Simulation summary

Task: estimate the PBEsol on HSE06 geometries result for substitutional silver on the hafnium site in monoclinic hafnium oxide (charge +2, spin 1/2, about C1 symmetry, nucleus: Ag with 6 O at 1.95 to 2.10 Å, part of the defect, 2.84 Å from the atom with the most spin) (remark: transition-metal guests' couplings missed their lab check).
Answer: isotropic ¹⁰⁷Ag hyperfine coupling a 1.89 MHz and axial ¹⁰⁷Ag hyperfine coupling b (A∥ = a + 2b) 0.22 MHz